Computed values

orthorhombic B2NSb (Cmm2) / LDA / electronic density of states near the Fermi level (within about 0.2 eV): 0.235 states/eV per atom / average Fermi velocity: 6.508 10⁵ m/s
orthorhombic TaW2MoC4 (Amm2), cell parameters taken from TaW2MoN4 / PBEsol / electronic density of states near the Fermi level (within about 0.2 eV): 0.345 states/eV per atom
rock-salt NbC (Fm-3m) / PBEsol / electronic density of states near the Fermi level (within about 0.2 eV): 0.370 states/eV per atom / average Fermi velocity: 8.016 10⁵ m/s
orthorhombic HfTa2MoC4 (Pmm2) / r2SCAN / electronic density of states near the Fermi level (within about 0.2 eV): 0.332 states/eV per atom